Simulation summary

| crystal | case | functional | remark | shortest edge of the pseudocubic cell [Å] | middle edge of the pseudocubic cell [Å] | longest edge of the pseudocubic cell [Å] |
|---|---|---|---|---|---|---|
| ZrO<sub>2</sub> (polar orthorhombic, No. 29) doped with Y and Nb on 6.25% and 6.25% of the cation sites respectively | polar-phase (001) in-plane lattice, ε<sub>∥</sub> = -2%, this phase in its lowest-energy epitaxial orientation, single quasirandom Zr<sub>28</sub>Y<sub>2</sub>Nb<sub>2</sub>O<sub>64</sub> supercell | r2SCAN+rVV10 | not checked against measurements | 4.968 | 5.170 | 5.294 |
| tetragonal polymorph of ZrO<sub>2</sub> (P42/nmc) with cerium replacing 25% of the host cations | unstressed, disorder represented by a single Zr<sub>24</sub>Ce<sub>8</sub>O<sub>64</sub> quasirandom cell | PBEsol | - | 5.155 | 5.161 | 5.232 |
| Al-substituted m-phase HfO<sub>2</sub> (P21/c) with an Al cation fraction of 6.25% and a compensating O-vacancy fraction of 1.56% | unstressed, disorder represented by a single Hf<sub>30</sub>Al<sub>2</sub>O<sub>63</sub> quasirandom cell | r2SCAN+rVV10 | not checked against measurements | 5.092 | 5.136 | 5.272 |
| polar o-ZrO<sub>2</sub> with 6.25% of the cations replaced by Sc and 1.56% of the O sites left vacant as compensation | polar-phase (001) in-plane lattice, ε<sub>∥</sub> = +2%, this phase in its lowest-energy epitaxial orientation, single quasirandom Zr<sub>30</sub>Sc<sub>2</sub>O<sub>63</sub> supercell | r2SCAN+rVV10 | not checked against measurements | 5.002 | 5.161 | 5.365 |
| Er-substituted m-phase ZrO<sub>2</sub> (P21/c) with an Er cation fraction of 18.8% and a compensating O-vacancy fraction of 4.69% | unstressed, disorder represented by a single Zr<sub>26</sub>Er<sub>6</sub>O<sub>61</sub> quasirandom cell | r2SCAN | not checked against measurements | 5.217 | 5.241 | 5.361 |
| P21/c-HfO<sub>2</sub> | epitaxial constraint: polar phase (111), biaxial strain +3%, orientation chosen by lowest energy for this phase | PBEsol | not checked against measurements | 4.951 | 5.122 | 5.323 |
| P42/nmc tetragonal ZrO<sub>2</sub>:(Ga,F), Ga on 6.25% of cation sites, F on 3.12% of anion sites | unstressed, disorder represented by a single Zr<sub>30</sub>Ga<sub>2</sub>O<sub>62</sub>F<sub>2</sub> quasirandom cell | PBEsol | not checked against measurements | 5.066 | 5.067 | 5.200 |
| Hf<sub>0.5</sub>Zr<sub>0.5</sub>O<sub>2</sub> + 6.25 at.% Si (cation basis), orthorhombic Pbca, antipolar | polar-phase (001) in-plane lattice, ε<sub>∥</sub> = +1%, this phase in its lowest-energy epitaxial orientation, single quasirandom Hf<sub>15</sub>Zr<sub>15</sub>Si<sub>2</sub>O<sub>64</sub> supercell | PBEsol | not checked against measurements | 4.936 | 5.068 | 5.336 |
| antipolar orthorhombic (Pbca) ZrO<sub>2</sub> doped with 6.25 cat.% Al, charge-compensated by oxygen vacancies on 1.56% of the O sites | polar-phase (111) in-plane lattice, ε<sub>∥</sub> = +2%, this phase in its lowest-energy epitaxial orientation, single quasirandom Zr<sub>30</sub>Al<sub>2</sub>O<sub>63</sub> supercell | r2SCAN+rVV10 | not checked against measurements | 5.090 | 5.109 | 5.279 |
| molybdenum-doped tetragonal ZrO<sub>2</sub> (P42/nmc), 6.25% of cation sites occupied by Mo, with compensating vacancies on 3.12% of cation sites | unstressed, disorder represented by a single Zr<sub>29</sub>Mo<sub>2</sub>O<sub>64</sub> quasirandom cell | LDA | not checked against measurements | 5.029 | 5.044 | 5.124 |
| antipolar Pbca phase of ZrO<sub>2</sub> with Ga and Ta substituted on 6.25% and 6.25% of the cation sites, respectively | unstressed, disorder represented by a single Zr<sub>28</sub>Ga<sub>2</sub>Ta<sub>2</sub>O<sub>64</sub> quasirandom cell | LDA | not checked against measurements | 4.960 | 5.010 | 5.184 |
| tetragonal (P42/nmc) Hf0.5Zr0.5O2 with Mg on 3.12% of the cation sites and compensating vacancies on 1.56% of the O sites | clamped to the polar phase's (111) plane at +3% biaxial strain, in its own lowest orientation, one quasi-random Zr16Hf15MgO63 cell | r2SCAN | not checked against measurements; the tetragonal cell is distorted, and is tetragonal only on average | 5.115 | 5.132 | 5.256 |
| P21/c monoclinic HfO<sub>2</sub> with 12.5% Al and 6.25% Si cation-site substitution and 3.12% compensating O-site vacancies | unstressed, disorder represented by a single Hf<sub>26</sub>Al<sub>4</sub>Si<sub>2</sub>O<sub>62</sub> quasirandom cell | HSE06 | not checked against measurements | 5.070 | 5.088 | 5.313 |
| Ca-doped, O-deficient tetragonal Hf<sub>0.5</sub>Zr<sub>0.5</sub>O<sub>2</sub> (P42/nmc) with Ca on 3.12% of cation sites and compensating vacancies on 1.56% of O sites | polar-phase (111) in-plane lattice, ε<sub>∥</sub> = 0%, this phase in its lowest-energy epitaxial orientation, single quasirandom Zr<sub>16</sub>Hf<sub>15</sub>CaO<sub>63</sub> supercell | LDA | not checked against measurements | 5.022 | 5.025 | 5.117 |
| Mg-doped, O-deficient tetragonal HfO<sub>2</sub> (P42/nmc) with Mg on 3.12% of cation sites and compensating vacancies on 1.56% of O sites | polar-phase (001) in-plane lattice, ε<sub>∥</sub> = 0%, this phase in its lowest-energy epitaxial orientation, single quasirandom Hf<sub>31</sub>MgO<sub>63</sub> supercell | r2SCAN | not checked against measurements; the tetragonal cell is distorted, and is tetragonal only on average | 5.028 | 5.090 | 5.239 |
| Hf<sub>0.5</sub>Zr<sub>0.5</sub>O<sub>2</sub>, antipolar o-phase (Pbca), Al on 6.25% of cation sites, 1.56% of O sites vacant for charge compensation and another 3.12% of O sites vacant without compensation | unstressed, disorder represented by a single Hf<sub>15</sub>Zr<sub>15</sub>Al<sub>2</sub>O<sub>61</sub> quasirandom cell | r2SCAN+rVV10 | not checked against measurements | 4.998 | 5.040 | 5.196 |
| antipolar orthorhombic (Pbca) Hf0.5Zr0.5O2 with Sc on 6.25% of the cation sites and compensating vacancies on 1.56% of the O sites | clamped to the polar phase's (001) plane at -3% biaxial strain, in its own lowest orientation, one quasi-random Hf15Zr15Sc2O63 cell | LDA | not checked against measurements | 4.846 | 5.031 | 5.236 |
| monoclinic Hf<sub>0.5</sub>Zr<sub>0.5</sub>O<sub>2</sub>, space group P21/c, with Ga on 12.5% and Ta on 12.5% of cation sites | unstressed, disorder represented by a single Hf<sub>12</sub>Zr<sub>12</sub>Ga<sub>4</sub>Ta<sub>4</sub>O<sub>64</sub> quasirandom cell | LDA | not checked against measurements | 5.023 | 5.079 | 5.228 |
| polar orthorhombic (Pca21) Hf0.5Zr0.5O2 with Gd on 6.25% of the cation sites and compensating vacancies on 1.56% of the O sites | clamped to the polar phase's (001) plane at +1% biaxial strain, in its own lowest orientation, one quasi-random Hf15Zr15Gd2O63 cell | LDA | not checked against measurements | 4.987 | 5.065 | 5.265 |
| tetragonal (P42/nmc) Hf0.5Zr0.5O2 with Gd on 6.25% of the cation sites and compensating vacancies on 1.56% of the O sites | stress-free, one quasi-random Hf15Zr15Gd2O63 cell | HSE06 | not checked against measurements; the tetragonal cell is distorted, and is tetragonal only on average | 5.103 | 5.109 | 5.186 |
| Al-substituted m-phase HfO<sub>2</sub> (P21/c) with an Al cation fraction of 12.5% and a compensating O-vacancy fraction of 3.12% | polar-phase (001) in-plane lattice, ε<sub>∥</sub> = -2%, this phase in its lowest-energy epitaxial orientation, single quasirandom Hf<sub>28</sub>Al<sub>4</sub>O<sub>62</sub> supercell | PBEsol | not checked against measurements | 4.877 | 5.139 | 5.260 |
| antipolar Pbca phase of HfO<sub>2</sub> with Y and Nb substituted on 3.12% and 3.12% of the cation sites, respectively | unstressed, disorder represented by a single Hf<sub>30</sub>YNbO<sub>64</sub> quasirandom cell | r2SCAN+rVV10 | not checked against measurements | 4.997 | 5.054 | 5.223 |
| m-phase Hf<sub>0.5</sub>Zr<sub>0.5</sub>O<sub>2</sub> (P21/c) with a titanium content of 37.5% of all cations | unstressed, disorder represented by a single Ti<sub>12</sub>Hf<sub>10</sub>Zr<sub>10</sub>O<sub>64</sub> quasirandom cell | PBEsol | not checked against measurements | 4.996 | 5.079 | 5.211 |
| ZrO<sub>2</sub> in the tetragonal P42/nmc phase | epitaxial constraint: polar phase (111), biaxial strain -2%, orientation chosen by lowest energy for this phase | r2SCAN | not checked against measurements | 5.079 | 5.082 | 5.251 |